We ran r²SCAN+rVV10 on an O dangling bond (backed by one Al and one H) with added H near the interface of amorphous Al2O3 on monolayer WSe2 (0.8 Å into the amorphous Al2O3 from interface 2) (remark: one site in one model; a lower structure may be missing; not checked against measurements) and found that its E_bind (free H atom reference, >0 = bound), E_F = E_VBM of single-layer WSe₂ is 3.89 eV, its atomic H binding energy (positive if bound), E_F at mid-gap of single-layer WSe₂ is 3.19 eV and its atomic H binding energy (positive if bound), E_F at the CBM of single-layer WSe₂ is 2.48 eV.
We ran ωB97X-D3(BJ) on the gas-phase silylation Rh(EtCp)(cod) + SiH4 → Rh(SiH3)(cod) + EtCpH (EtCpH: 1-ethylcyclopentadiene, cod: 1,5-cyclooctadiene) and found that its entropy of the singlet transition state for step 1 of 2 relative to the separated reactants at 298 K and 1 bar is -132.7 J/(mol K) and its change in zero-point energy from the free reactants to the transition state of step 1 of 2 on the singlet surface is 5.1 kJ/mol.
We ran rev-vdW-DF2//r²SCAN+rVV10 on the reaction Cu(acac)2 → Cu(acac)* + acac* (dissociative adsorption) on Ir(111) clean surface (A = 1.02 nm² per surface cell) (remark: r2SCAN+rVV10 missed its lab check on barriers; a higher saddle may lie on the way; a lower path may exist; crowded by its periodic images; the saddle covers only a later part of the step; the saddle covers only part of the step) and found that its reverse reaction barrier is 0.24 eV.
When the (331) surface plane of nickel (Ni) in Fm-3m, No. 225 (vicinal to (111), no surface reconstruction) is calculated with LDA on rescaled PBEsol geometries (remark: not checked against measurements), the surface energy γ is 2.89 J/m2. As measured, Ni (Fm-3m) has a mean surface energy of 1.73 J/m².
When an O atom (in C2HF3O2; bonded to C, and to Si of the surface) of reacted CF3COOH (inserted into a surface Si-N bond) on a-Si₂N₂O with 1.7 NH₂/nm², 3.4 OH/nm² and 3.4 NH/nm² (at a coverage of 0.85/nm²) is calculated with PBEsol ΔSCF on r²SCAN+rVV10 geometries (remark: not checked against measurements; one small patch, and a learned potential made the glass; the surface is metastable, as it has a lower form; other products may be lower), the E_B(O 1s) − E_B(O 1s, O bonded to C in CF₃COOH gas) is -1.95 eV.
When the surface step Si₃H₈(ads) → SiH₃SiH₂(ads) + SiH₃(ads) on RuSi(110) (CsCl type, Ru/Si termination) with 14.4 preadsorbed Si per nm² (in-plane cell area 0.97 nm²) is calculated with r²SCAN+rVV10//rev-vdW-DF2 (remark: the same calculation in rev-vdW-DF2 missed its lab check on clean surfaces' barriers; the surface itself rearranges), the reverse activation barrier from the separately adsorbed products is 1.60 eV.
When the lithium-nitrogen pair (Liᵢ–N_O) in baddeleyite-type hafnium oxide (charge -1, spin 1/2, on the O site with 4 Hf at a mean 2.20 Å, about C1 symmetry, nucleus: Hf with 7 O at 2.11 to 2.26 Å and 1 Li at 2.80 Å, with the most spin) is calculated with HSE06 hybrid DFT (remark: hardly checked against measurements for such a metal; this charge is never the stable one; the orbital term is left out, and may be large; the isotropic part lacks core polarization), the ¹⁷⁷Hf isotropic hyperfine parameter a_iso is -22.7 MHz and the axial part (A∥ − A_iso)/2 of the ¹⁷⁷Hf hyperfine tensor is 6.76 MHz.
We ran r2SCAN meta-GGA on W diffusion along the Σ13 (510)[001] symmetric tilt grain boundary in bcc Mo (remark: this method missed its lab check) and found that its total activation energy for diffusion along [001] is 2.67 eV and its total activation energy for diffusion along [1-50] is 4.42 eV.
We ran TASK on r²SCAN+rVV10 geometries on a short-circuited metal-insulator-metal stack (metal: Pt(111), insulator: wurtzite Al₀.₆₇Sc₀.₃₃N(0001)) (8-cation-plane film, zigzag-chain ordered alloy, fcc Pt electrodes strained in-plane to match the film, sharp interfaces, single domain, Mo monolayer in place of the interfacial Pt plane of the top electrode, P directed away from the top interface) (remark: the same calculation in HSE06 missed its lab check; an electrode reconstructed) and found that its electron injection barrier at the electrode from which the polarization points away is 1.10 eV, its electron barrier height for polarization directed toward the interface is 2.76 eV, its Φ_p (P pointing away from the interface) is 2.96 eV and its hole barrier Φ_h at the interface with positive bound polarization charge is 1.30 eV.
We ran RPBE//r²SCAN+rVV10 on the reaction O-H* + Ga(acac)3 → O-Ga(acac)2* + Hacac (first ligand exchange) on hydroxylated β-Ga₂O₃(010) surface (5.8 terminal OH nm⁻², 5.8 bridging OH nm⁻²) (A = 1.37 nm² per surface cell) (remark: r2SCAN+rVV10 missed its lab check on barriers) and found that its activation energy from the adsorbed state is 1.61 eV, its E_TS relative to separated reactants is 2.26 eV and its reverse barrier (from the adsorbed state) is 0.57 eV.
We ran r2SCAN meta-GGA on a Zn atom (bonded to 4 O; 2.62 Å from the defect) at interstitial H (charge -1; as H on metal; nearest metals Zn at 1.6 Å, In at 1.9 Å, Zn at 2.1 Å, Zn at 2.6 Å and Zn at 3.2 Å) in amorphous In-Zn mixed oxide with a molar In-to-Zn ratio of 1:2 (remark: such values missed their lab check; a learned potential made the glass; usually not the lowest form at this charge) and found that its C_Q(⁶⁷Zn) is 17.0 MHz and its electric-field-gradient (EFG) asymmetry η is 0.37.
We ran r²SCAN with HSE06 band edges on a tellurium-on-phosphorus substitution (Te_P) in ordered Ga₀.₇₅Al₀.₂₅P in P-43m, No. 215 (ordered alloy) (remark: this method missed its lab check) and found that its maximum stable charge state, q_max is 1 e and its lowest value of q among the stable charge states is 0.00 e.